Simulation summary

With LAK on r2SCAN geometries, we obtain for an O atom (bonded to 1 In, 1 Ga and 1 Zn; 2.95 Å from the defect) at an O vacancy (charge +2; the missing O was bonded to 2 Ga and 2 Zn; nearest metals Zn at 1.8 Å, Zn at 2.5 Å, Ga at 2.5 Å, Ga at 2.6 Å and Zn at 3.5 Å) in amorphous InGaZnO4 of low density (5.24 g/cm³) (remark: such values missed their lab check; a learned potential made the glass; includes a lasting rearrangement of the glass) a ¹⁷O QCC (C_Q) of 4.19 MHz.